Calculations on tetragonal PbTiO<sub>2</sub>Te [P4mm] with DFT (PBEsol) yield a lowest optical phonon at the zone centre (negative if imaginary) of 70.39 cm⁻¹. With optB88-vdW, we obtain for L12 MgAg<sub>3</sub> (+1.5% biaxial strain in the (001) plane, other dimensions held) a lowest optical phonon at the zone centre (negative if imaginary) of 94.36 cm⁻¹. With DFT (PBEsol), we obtain for YNbO4 [P-4m2] a lowest optical phonon at the zone centre (negative if imaginary) of -191.6 cm⁻¹ and a mean electronic relative permittivity of 6.691. With PET-OMAD-S (machine-learned potential), we obtain for SnO2 [R32] a lowest optical phonon at the zone centre (negative if imaginary) of -33.62 cm⁻¹. With SevenNet-0 (machine-learned potential), we obtain for Sr2CaPb3O9 [Cmmm] a lowest optical phonon at the zone centre (negative if imaginary) of -176.2 cm⁻¹. Calculations on hexagonal YSeH [P-6m2] (+2.4% uniaxial strain along [11-20], other dimensions held) with DFT (PBEsol) yield a lowest optical phonon at the zone centre (negative if imaginary) of 182.8 cm⁻¹. Calculations on trigonal HgCd<sub>2</sub>STe<sub>2</sub> [P3m1] with DFT (PBE) yield a lowest optical phonon at the zone centre (negative if imaginary) of 21.02 cm⁻¹. Calculations on orthorhombic MgSiN<sub>2</sub> [Pna2<sub>1</sub>] with DFT (PBEsol) yield a lowest optical phonon at the zone centre (negative if imaginary) of 212.6 cm⁻¹, a mean electronic relative permittivity of 4.381 and a long-wavelength refractive index (mean over directions) of 2.093. Calculations on monoclinic ordered Ta<sub>0.5</sub>Nb<sub>0.5</sub>As<sub>0.25</sub>P<sub>0.75</sub> [C2] with PET-OMAD-S (machine-learned potential) yield a lowest optical phonon at the zone centre (negative if imaginary) of 105.2 cm⁻¹. Calculations on monoclinic ordered In<sub>0.5</sub>Ga<sub>0.375</sub>Al<sub>0.125</sub>N [Pm] with PET-OMat-S+D3(BJ) (machine-learned potential) yield a lowest optical phonon at the zone centre (negative if imaginary) of 72.33 cm⁻¹. Calculations on HfGeO4 [P-4m2] with DFT (PBE) yield a lowest optical phonon at the zone centre (negative if imaginary) of 30.77 cm⁻¹. Calculations on In2GaAsSb2 [P3m1] (+2% uniaxial strain along [1-100], other dimensions held) with PET-OMat-S (machine-learned potential) yield a lowest optical phonon at the zone centre (negative if imaginary) of 31.98 cm⁻¹. Calculations on orthorhombic MnFe<sub>2</sub>Co<sub>2</sub>Ni<sub>7</sub> [Amm2] with MEAM (force field) yield a lowest optical phonon at the zone centre (negative if imaginary) of 113.0 cm⁻¹. With DFT (PBE), we obtain for a sheet of AsSbSeTe2 (+3% biaxial strain in its plane) a lowest optical phonon at the zone centre (negative if imaginary) of 38.69 cm⁻¹. With DFT (PBE), we obtain for Si9Ge3N16 [P1] (-1.5% biaxial strain in the (100) plane, other dimensions held) a lowest optical phonon at the zone centre (negative if imaginary) of 148.4 cm⁻¹, a mean electronic relative permittivity of 4.462 and a long-wavelength refractive index (mean over directions) of 2.112. With DFT (PBEsol), we obtain for tetragonal Si<sub>2</sub>CGe [I-42d] (+1% biaxial strain in the (001) plane) a lowest optical phonon at the zone centre (negative if imaginary) of 146.4 cm⁻¹. With MACE-MPA-0 (machine-learned potential), we obtain for monoclinic WCrB<sub>8</sub> [C2/m] a lowest optical phonon at the zone centre (negative if imaginary) of 150.8 cm⁻¹. Calculations on tungstenite (WS<sub>2</sub>) [P6<sub>3</sub>/mmc] with vdW-DF-C09 yield a lowest optical phonon at the zone centre (negative if imaginary) of 30.96 cm⁻¹. Calculations on monoclinic RbBiO<sub>2</sub> [C2/c] with DFT (PBE) yield a lowest optical phonon at the zone centre (negative if imaginary) of 54.37 cm⁻¹. Calculations on ZnVO2S [P4/mmm] with MACE-MPA-0 (machine-learned potential) yield a lowest optical phonon at the zone centre (negative if imaginary) of -171.2 cm⁻¹. Calculations on willemite-II Si<sub>3</sub>N<sub>4</sub> [I-43d] (at 12 GPa) with WC yield a lowest optical phonon at the zone centre (negative if imaginary) of 267.3 cm⁻¹. Calculations on hexagonal Ca [P6<sub>3</sub>/mmc] with CHGNet 0.3.0 (machine-learned potential) yield a lowest optical phonon at the zone centre (negative if imaginary) of 38.02 cm⁻¹. Calculations on α-GeTe [R3m] with PET-OMat-S (machine-learned potential) yield a lowest optical phonon at the zone centre (negative if imaginary) of 97.33 cm⁻¹. With SevenNet-0 (machine-learned potential), we obtain for orthorhombic SnWS<sub>3</sub>Se [Ima2] a lowest optical phonon at the zone centre (negative if imaginary) of -74.49 cm⁻¹.